Calculated properties

| formula | space group | case | theory | mean phonon thermal conductivity κph at 300 K calculated using r2SCAN with a Hubbard U correction [W/m-K] |
|---|---|---|---|---|
| Li2BiCo3O8 | R-3m | - | Boltzmann equation in r2SCAN+U | 24.83 |
| WO₂ | P6₃/mmc | temperature: 300 | Boltzmann equation in r2SCAN+U+rVV10 | 171.3 |